Computed values

amorphous Ga-Zn-O with Ga:Zn = 2:1, Ga atom (bonded to 5 O; 3.46 Å from the defect) at an O vacancy holding two H (charge 0; as two H on metals; the missing O was bonded to 2 Ga and 2 Zn; nearest metals Zn at 1.7 Å, Ga at 2.0 Å, Ga at 2.2 Å, Zn at 2.4 Å and Zn at 3.5 Å) | DFT-r2SCAN (remark: not checked against measurements; a learned potential made the glass; with the core hole its sign may differ) | initial-state contribution to the Ga 1s binding energy shift from the average over Ga atoms in the defect-free film: -0.27 eV | ΔEB(Ga 1s, initial state) with respect to the same site in the defect-free cell: 0.07 eV
amorphous Ga-Zn-O with Ga:Zn = 5:1, Ga atom (bonded to 4 O; 3.54 Å from the defect) at an O vacancy holding two H (charge 0; as two H on metals; the missing O was bonded to 3 Ga; nearest metals Ga at 1.7 Å, Ga at 1.9 Å, Ga at 2.3 Å, Ga at 3.3 Å and Ga at 3.4 Å) | DFT-r2SCAN (remark: not checked against measurements; a learned potential made the glass; with the core hole its sign may differ) | initial-state contribution to the Ga 1s binding energy shift from the average over Ga atoms in the defect-free film: -0.10 eV | ΔEB(Ga 1s, initial state) with respect to the same site in the defect-free cell: -0.17 eV
a-InGaZnO (In:Ga:Zn = 2:3:1), Ga atom (bonded to 4 O; 2.75 Å from the defect) at an O vacancy with one H 5.5 Å away (charge +1; as H on metal; the missing O was bonded to 1 In and 2 Ga; the metals nearest to the vacant site are Ga at 1.8 Å, Ga at 2.1 Å, In at 2.3 Å, Ga at 2.8 Å and Ga at 3.3 Å) | DFT-r2SCAN (remark: not checked against measurements; a learned potential made the glass; without the cell's charged background, about 0.2 eV higher per unit of positive charge; with the core hole its sign may differ) | initial-state contribution to the Ga 1s binding energy shift from the average over Ga atoms in the defect-free film: 0.17 eV | ΔEB(Ga 1s, initial state) with respect to the same site in the defect-free cell: 0.28 eV
amorphous In-Ga-O with In:Ga = 1:5, Ga atom (bonded to 4 O; 3.40 Å from the defect) at interstitial H (charge +1; as a hydroxyl; nearest metals Ga at 2.4 Å, Ga at 2.5 Å, In at 2.5 Å, Ga at 2.7 Å and Ga at 3.3 Å) | DFT-r2SCAN (remark: not checked against measurements; a learned potential made the glass; without the cell's charged background, about 0.2 eV higher per unit of positive charge; with the core hole its sign may differ) | initial-state contribution to the Ga 1s binding energy shift from the average over Ga atoms in the defect-free film: 0.69 eV | ΔEB(Ga 1s, initial state) with respect to the same site in the defect-free cell: 0.00 eV